Simulation summary

| Formula | Method | Remark | Cahill-Pohl minimum thermal conductivity at 300 K [W/(m K)] | Cahill-Pohl minimum thermal conductivity at high temperature [W/(m K)] | Longitudinal speed of sound [km/s] | Transverse speed of sound [km/s] |
|---|---|---|---|---|---|---|
| amorphous 20.1Ta2O5–35.1TiO2–35.1ZrO2–9.7Y2O3 (mol%) | r²SCAN+rVV10 | a learned potential made the glass | 0.97 | 1.1 | 5.10 | 2.73 |